revPBE run on Li2 Nb1 O8 Ti3 (space group R-3m, No. 166) finished: density of states within about 0.4 eV of the Fermi level = 0.427 states/eV per atom
r2SCAN meta-GGA run on Sn4PtSe10 (space group P-3m1) finished: density of states within about 0.4 eV of the Fermi level = 0.104 states/eV per atom
RPBE run on Hf1 Se8 Sn3 (space group Pm-3m, No. 221) finished: density of states within about 0.4 eV of the Fermi level = 0.725 states/eV per atom
vdW-DF-cx run on Co9 Ta2 Ti1 (space group P-3m1, No. 164), +2.4% uniaxial strain parallel to [0001] finished: density of states within about 0.4 eV of the Fermi level = 1.256 states/eV per atom
DFT (PBEsol) run on B2 Co1 Fe2 Pt1 (space group Pma2, No. 28) finished: density of states within about 0.4 eV of the Fermi level = 0.795 states/eV per atom, spin polarisation near the Fermi level = -34.79 %, largest spin moment on one atom = 2.231 μB
DFT (PBE) run on W2MoN3 (space group R32), R32 order with 67% unlike pairs finished: density of states within about 0.4 eV of the Fermi level = 0.528 states/eV per atom
revTPSS run on ZrMoSi4 (space group P2), +1.6% uniaxial strain along [001], other dimensions held finished: density of states within about 0.4 eV of the Fermi level = 0.315 states/eV per atom
DFT (PBE) run on Zr2SeTe3 (space group P3m1) finished: density of states within about 0.4 eV of the Fermi level = 0.411 states/eV per atom
DFT-LDA run on C2 Ge2 Nb1 Si3 (space group P3m1, No. 156) finished: density of states within about 0.4 eV of the Fermi level = 0.382 states/eV per atom
DFT (PBEsol) run on thiospinel FeNi2S4, -1.5% isotropic strain within the (111) plane finished: density of states within about 0.4 eV of the Fermi level = 0.529 states/eV per atom, energy relative to the unstrained cell = 4.154 meV/atom, mean in-plane stress, positive in tension = -2.979 GPa
DFT (PBE) run on β-pyrochlore CsOs2O6, at 12 GPa finished: density of states within about 0.4 eV of the Fermi level = 0.557 states/eV per atom
DFT (PBE) run on Al5 Mo1 (space group R-3c, No. 167) finished: density of states within about 0.4 eV of the Fermi level = 0.249 states/eV per atom
DFT-LDA run on S8 Sn3 W1 (space group Imm2, No. 44), lattice parameters set to WMo3S8 values finished: density of states within about 0.4 eV of the Fermi level = 0.272 states/eV per atom
DFT (PBEsol) run on Mo2 N3 W1 (space group P-3m1, No. 164), +1% isotropic strain within the (0001) plane finished: density of states within about 0.4 eV of the Fermi level = 0.457 states/eV per atom, energy relative to the unstrained cell = 4.218 meV/atom, mean in-plane stress, positive in tension = 6.982 GPa
r2SCAN meta-GGA run on orthorhombic TiNiSi (space group Pnma) finished: density of states within about 0.4 eV of the Fermi level = 0.477 states/eV per atom
DFT (PBE) run on Pt5Pd2NiSi8 (space group Pm), +2.4% uniaxial strain along [010] finished: density of states within about 0.4 eV of the Fermi level = 0.276 states/eV per atom, energy relative to the unstrained cell = 3.736 meV/atom, uniaxial stress, positive in tension = 3.486 GPa
DFT (PBE) run on Fe1 Ni2 O4 (space group Fd-3m, No. 227), -0.75% isotropic strain within the (001) plane (remark: doubtful) finished: density of states within about 0.4 eV of the Fermi level = 0.754 states/eV per atom
DFT-LDA run on Mg1 Pb2 S6 Zn3 (space group P4/mmm, No. 123) (remark: doubtful) finished: density of states within about 0.4 eV of the Fermi level = 0.190 states/eV per atom
rev-vdW-DF2 run on δ-MoN (space group P63mc) finished: density of states within about 0.4 eV of the Fermi level = 0.391 states/eV per atom
r2SCAN+rVV10 run on W2Re2S4TeSe3 (space group Pm), at 2 GPa finished: density of states within about 0.4 eV of the Fermi level = 0.367 states/eV per atom
LAK run on Ru1 Si1 Ta1 (space group Ima2, No. 46), +2% isotropic strain within the (001) plane finished: density of states within about 0.4 eV of the Fermi level = 0.633 states/eV per atom
DFT (PBEsol) run on Ge1 Ni6 Pd2 Si7 (space group Pm, No. 6) finished: density of states within about 0.4 eV of the Fermi level = 0.288 states/eV per atom
DFT (PBE) run on pyrochlore Cd2Re2O7 finished: density of states within about 0.4 eV of the Fermi level = 0.558 states/eV per atom, spin polarisation near the Fermi level = -5.10 %, largest spin moment on one atom = 0.541 μB
DFT-LDA run on La3FeAl2O9 (space group Cmmm), +1.5% biaxial strain in the (001) plane finished: density of states within about 0.4 eV of the Fermi level = 0.160 states/eV per atom, spin polarisation near the Fermi level = -55.34 %, largest spin moment on one atom = 3.507 μB
DFT (PBE) run on Hf1 N6 Zr5 (space group Cm, No. 8) finished: density of states within about 0.4 eV of the Fermi level = 0.259 states/eV per atom
PBEsol+D3(BJ) run on LiAg2Al (space group Fm-3m) finished: density of states within about 0.4 eV of the Fermi level = 0.250 states/eV per atom
DFT (PBEsol) run on Mo5 N6 Ti1 (space group C2/m, No. 12) finished: density of states within about 0.4 eV of the Fermi level = 0.399 states/eV per atom
rev-vdW-DF2 run on orthorhombic silver difluoride, +1% isotropic strain within the (001) plane finished: density of states within about 0.4 eV of the Fermi level = 0.545 states/eV per atom, energy relative to the unstrained cell = 0.698 meV/atom, mean in-plane stress, positive in tension = 1.052 GPa
DFT (PBEsol) run on Hf4 N7 Ti3 (space group R-3m, No. 166), +3% uniaxial strain parallel to [0001] finished: density of states within about 0.4 eV of the Fermi level = 0.351 states/eV per atom, energy relative to the unstrained cell = 10.50 meV/atom, uniaxial stress, positive in tension = 10.59 GPa
revPBE run on Ag5In3Sb4 (space group Pmm2) finished: density of states within about 0.4 eV of the Fermi level = 0.368 states/eV per atom
DFT (PBE) run on Fe1 Ni1 O2 (space group Fd-3m, No. 227) (remark: not the ground state) finished: density of states within about 0.4 eV of the Fermi level = 1.433 states/eV per atom, spin polarisation near the Fermi level = -35.47 %, largest spin moment on one atom = 3.293 μB
r2SCAN+D3(BJ) run on Ag1 Br4 Cu1 Rb1 (space group P4_2/mmc, No. 131), +2% isotropic strain within the (100) plane finished: density of states within about 0.4 eV of the Fermi level = 0.177 states/eV per atom